{"compound": "polar orthorhombic (Pca21) HfO2 with Mo on 12.5% of the cation sites and compensating vacancies on 6.25% of the cation sites", "system": "stress-free, one quasi-random Hf26Mo4O64 cell, uniform polarization reversal with oxygen crossing the cation planes, through Pbcm", "method": "DFT (LDA)", "remark": "the same calculation in r2SCAN+rVV10 missed its lab check; real films switch at far lower fields", "intrinsic coercive field from the maximum slope of the switching path, forward [MV/cm]": 25.2, "intrinsic coercive field from the maximum slope of the switching path, backward [MV/cm]": 23.3}
{"compound": "Pca2_1 HfO2:(Al,Sc) with 3.12% Al and 3.12% Sc on the cation sublattice and 1.56% charge-compensating V_O on the O sublattice", "system": "stress-free, one quasi-random Hf30AlScO63 cell, uniform polarization reversal with the polar and spacer layers swapping roles", "method": "DFT-PBEsol", "remark": "the same calculation in r2SCAN+rVV10 missed its lab check; another path to the same state is lower; real films switch at far lower fields", "intrinsic coercive field from the maximum slope of the switching path, forward [MV/cm]": 15.8, "intrinsic coercive field from the maximum slope of the switching path, backward [MV/cm]": 12.9}
{"compound": "cation-codoped polar orthorhombic ZrO2 containing Al (6.25% of cation sites) and Ta (6.25% of cation sites)", "system": "stress-free, one quasi-random Zr28Al2Ta2O64 cell, uniform polarization reversal with oxygen crossing the cation planes, through Pbcm", "method": "DFT-PBEsol", "remark": "the same calculation in r2SCAN+rVV10 missed its lab check; real films switch at far lower fields", "intrinsic coercive field from the maximum slope of the switching path, forward [MV/cm]": 14.0, "intrinsic coercive field from the maximum slope of the switching path, backward [MV/cm]": 14.4}
{"compound": "polar orthorhombic (Pca21) Hf0.5Zr0.5O2 with Si on 6.25% of the cation sites and uncompensated vacancies on 3.12% of the O sites", "system": "stress-free, one quasi-random Hf15Zr15Si2O62 cell, uniform polarization reversal with oxygen crossing the cation planes, through Pbcm", "method": "r2SCAN+rVV10", "remark": "this method missed its lab check; the polar phase is strongly distorted; real films switch at far lower fields", "intrinsic coercive field from the maximum slope of the switching path, forward [MV/cm]": 31.0, "intrinsic coercive field from the maximum slope of the switching path, backward [MV/cm]": 18.0}
{"compound": "polar orthorhombic (Pca21) ZrO2 with Gd on 3.12% of the cation sites, Sc on 3.12% of the cation sites and compensating vacancies on 1.56% of the O sites", "system": "stress-free, one quasi-random Zr30GdScO63 cell, uniform polarization reversal with oxygen crossing the cation planes, through Pbcm", "method": "r2SCAN+rVV10", "remark": "this method missed its lab check; real films switch at far lower fields", "intrinsic coercive field from the maximum slope of the switching path, forward [MV/cm]": 14.7, "intrinsic coercive field from the maximum slope of the switching path, backward [MV/cm]": 14.1}
{"compound": "wurtzite-structure AlN with 16.7% of its cation sites occupied by Y", "system": "(0001) film at 0% biaxial strain, one quasi-random Al40Y8N48 cell, uniform polarization reversal through the layered hexagonal structure", "method": "DFT (LDA)", "remark": "the same calculation in r2SCAN+rVV10 missed its lab check; real films switch at far lower fields", "intrinsic coercive field from the maximum slope of the switching path, forward [MV/cm]": 31.3, "intrinsic coercive field from the maximum slope of the switching path, backward [MV/cm]": 30.9}
{"compound": "wz-AlN", "system": "(0001) film at +3% biaxial strain, uniform polarization reversal through the layered hexagonal structure", "method": "r2SCAN+rVV10", "remark": "this method missed its lab check; real films switch at far lower fields", "intrinsic coercive field from the maximum slope of the switching path, forward [MV/cm]": 25.0, "intrinsic coercive field from the maximum slope of the switching path, backward [MV/cm]": 24.9}
{"compound": "polar orthorhombic (Pca21) HfO2 with Ti on 9.38% of the cation sites", "system": "stress-free, one quasi-random Hf29Ti3O64 cell, uniform polarization reversal with oxygen crossing the cation planes, through Pbcm", "method": "DFT-r2SCAN", "remark": "the same calculation in r2SCAN+rVV10 missed its lab check; real films switch at far lower fields", "intrinsic coercive field from the maximum slope of the switching path, forward [MV/cm]": 16.3, "intrinsic coercive field from the maximum slope of the switching path, backward [MV/cm]": 16.4}
{"compound": "HfO2, polar orthorhombic phase (Pca21)", "system": "(111) film at +1% biaxial strain, uniform polarization reversal through the tetragonal structure", "method": "r2SCAN+rVV10", "remark": "this method missed its lab check; real films switch at far lower fields", "intrinsic coercive field from the maximum slope of the switching path, forward [MV/cm]": 18.9, "intrinsic coercive field from the maximum slope of the switching path, backward [MV/cm]": 19.0}
{"compound": "Ce-doped polar orthorhombic HfO2 (Pca2₁) with Ce on 6.25% of cation sites", "system": "(001) film at -2% biaxial strain, one quasi-random Hf30Ce2O64 cell, uniform polarization reversal with the polar and spacer layers swapping roles", "method": "DFT (LDA)", "remark": "the same calculation in r2SCAN+rVV10 missed its lab check; real films switch at far lower fields", "intrinsic coercive field from the maximum slope of the switching path, forward [MV/cm]": 16.4, "intrinsic coercive field from the maximum slope of the switching path, backward [MV/cm]": 16.2}
{"compound": "Ca-doped polar orthorhombic HfO2 (Pca2₁) with Ca on 6.25% of cation sites and charge-compensating vacancies on 3.12% of O sites", "system": "stress-free, one quasi-random Hf30Ca2O62 cell, uniform polarization reversal through the tetragonal structure", "method": "DFT (LDA)", "remark": "the same calculation in r2SCAN+rVV10 missed its lab check; the tetragonal structure is distorted; real films switch at far lower fields", "intrinsic coercive field from the maximum slope of the switching path, forward [MV/cm]": 14.6, "intrinsic coercive field from the maximum slope of the switching path, backward [MV/cm]": 9.8}
{"compound": "calcium- and silicon-codoped wurtzite AlN, with 16.7% and 16.7% of cation sites occupied, respectively", "system": "stress-free, one quasi-random Al32Ca8Si8N48 cell, uniform polarization reversal through the layered hexagonal structure", "method": "r2SCAN+rVV10", "remark": "this method missed its lab check; real films switch at far lower fields", "intrinsic coercive field from the maximum slope of the switching path, forward [MV/cm]": 38.0, "intrinsic coercive field from the maximum slope of the switching path, backward [MV/cm]": 38.7}